Simulation summary

## sodium barium orthovanadate (space group P3m1)
PBE+U results
magnetic moment per atom: 0.00 Bohr magnetons per atom

## Fe3Te3Tl (space group P6_3/m)
r²SCAN results
magnetic moment per atom: 0.98 Bohr magnetons per atom

## AsCoCr (space group P-62m)
r²SCAN results
remark: not the ground state
magnetic moment per atom: 1.30 Bohr magnetons per atom

## tetragonal perovskite monostrontium ruthenate (space group I4/mcm), biaxially strained by -0.8% in the (001) plane
GGA-PBEsol results
magnetic moment per atom: 0.33 Bohr magnetons per atom
experiment: unstrained SrRuO3 (Pnma): saturation moment per atom 0.32 μB

## WC-type vanadium(IV) carbide, biaxially strained by +2% in the (0001) plane, cell otherwise fixed
r²SCAN results
magnetic moment per atom: 0.42 Bohr magnetons per atom

## VNiSi (space group F-43m), +1.5% biaxial strain in the (111) plane
GGA-PBEsol results
magnetic moment per atom: 0.30 Bohr magnetons per atom

## Cs3CeF6 (space group Fm-3m)
GGA-PBE results
magnetic moment per atom: 0.10 Bohr magnetons per atom

## CoFe6Ni (space group Amm2), biaxially strained by +1% in the (001) plane, cell otherwise fixed
vdW-DF results
magnetic moment per atom: 2.19 Bohr magnetons per atom

## CCrTe (space group Pmn2_1), biaxially strained by +1% in the (010) plane
DFT-LDA results
magnetic moment per atom: 0.72 Bohr magnetons per atom

## AsCl2Fe4P (space group P4mm), FM ordering
r²SCAN results
magnetic moment per atom: 1.29 Bohr magnetons per atom

## Gd3Co6Sn5 (space group Immm)
PBE+U results
magnetic moment per atom: 1.25 Bohr magnetons per atom

## Pt2Se4Te2V (space group P-3m1), pressure: 4 GPa
MS2 results
magnetic moment per atom: 0.18 Bohr magnetons per atom